Calculated properties

HSE gives a missing B atom in c-BAs (most stable configuration of each charge state) (remark: the spin is unsure; not checked against measurements) a change in defect formation energy at -1.5% volumetric strain under hydrostatic deformation, charge state 0 of -12 meV, a change in defect formation energy at +1.5% volumetric strain under hydrostatic deformation, charge state 0 of 1 meV, a strain-induced change in formation energy of the defect in charge state 0, most favourable orientation, (001) biaxial strain of -2% of -67 meV, a strain-induced change in formation energy of the defect in charge state 0, most favourable orientation, (001) biaxial strain of +2% of -40 meV, a formation energy at -1% strain under [110] uniaxial stress relative to the unstrained crystal, charge state 0, energetically most favourable orientation of -10 meV and a formation energy at +1% strain under [110] uniaxial stress relative to the unstrained crystal, charge state 0, energetically most favourable orientation of -3 meV.